SrAl2Si2 (P-3m1), (11-20) surface, 6.3 Å film
functional: DFT-PBEsol
electronic density of states near the Fermi level (within about 0.2 eV): 0.268 states/eV per atom

GaAl₂Sb₃ (#44), (010) surface plane, 13.2 Å film
functional: HSE06@PBE
conduction band minimum below the vacuum level: 3.91 eV